Calculated properties

crystal, symmetry, system, theory, remark, result
tetragonal CaPd2SiP, "I4mm, no. 107", "(100) surface plane, 8.2 Å film", HSE06, -, mean density of states in a window of roughly ±0.2 eV centred on E_F 0.408 states/eV per atom
RuI3, P-31m, "sheet, 2 layers", MGGAC, -, mean density of states in a window of roughly ±0.2 eV centred on E_F 0.607 states/eV per atom; spin polarization near E_F -97.88 %; highest spin magnetic moment among all atomic sites 0.666 μ_B
tetragonal HfNi8, "I4/mmm, no. 139", "(110) surface plane, 10.7 Å film", vdW-DF-C09, -, mean density of states in a window of roughly ±0.2 eV centred on E_F 1.525 states/eV per atom; spin polarization near E_F -51.23 %; highest spin magnetic moment among all atomic sites 0.373 μ_B
trigonal Pd2Te3, "P-3m1, no. 164", -, HSE06, -, mean density of states in a window of roughly ±0.2 eV centred on E_F 0.469 states/eV per atom
BaAu4As2, -, "thin (100)-oriented layer, about 12 Å thick (on the ordered crystal's own axes)", BEEF-vdW, -, mean density of states in a window of roughly ±0.2 eV centred on E_F 0.330 states/eV per atom
V2Ru, P-3m1, "(10-10) surface, 10.7 Å film", HSE06, -, mean density of states in a window of roughly ±0.2 eV centred on E_F 0.664 states/eV per atom
tetragonal SrPtAuSn2, "P4/nmm, no. 129", -, PBEsol, doubtful, mean density of states in a window of roughly ±0.2 eV centred on E_F 0.385 states/eV per atom
hexagonal BaGa3, "P63/mmc, no. 194", "(10-11) surface plane, 7.3 Å film", r2SCAN+D3(BJ), -, mean density of states in a window of roughly ±0.2 eV centred on E_F 0.502 states/eV per atom
TiCr3Te8, R-3m, "sheet, 2 layers", LDA, -, mean density of states in a window of roughly ±0.2 eV centred on E_F 0.494 states/eV per atom; spin polarization near E_F 48.46 %; highest spin magnetic moment among all atomic sites 2.665 μ_B
orthorhombic Ba2SrAg, "Pnma, no. 62", "(010) surface plane, 16.6 Å film", HSEsol, -, mean density of states in a window of roughly ±0.2 eV centred on E_F 1.123 states/eV per atom
monoclinic Sc5S6, "C2/m, no. 12", "(010) surface plane, 10.9 Å film", HSE06, -, mean density of states in a window of roughly ±0.2 eV centred on E_F 0.356 states/eV per atom
V2W5, -, "(001) film, about 14 Å thick ({310} on the underlying cubic axes), with Ta for the outermost W", HSE06, -, mean density of states in a window of roughly ±0.2 eV centred on E_F 0.544 states/eV per atom